Simulation summary

With r²SCAN+rVV10, we obtain for BiSr2BaLi3Sb2 (Amm2) an electron mass (along a) of 0.15 m_e, an electron mass (along c) of 0.98 m_e and an electron mass (along b) of 1.1 m_e.
With r²SCAN+U, we obtain for LiFeF5 (C2/c) an electron mass (along b) of 3.0 m_e and an electron mass (along [101]) of 6.1 m_e.
Calculations on KHAs2O6 (P21/c) with r2SCAN yield an electron mass (along b) of 0.45 m_e, an electron mass (at 3° from the normal to the ab plane) of 0.55 m_e and an electron mass (at 3° from a) of 0.74 m_e.
With r2SCAN, we obtain for BaP2TeO8 (C2/m) an electron mass (along b) of 1.2 m_e, an electron mass (at 14° from c) of 1.8 m_e and an electron mass (at 14° from the normal to the bc plane) of 5.7 m_e.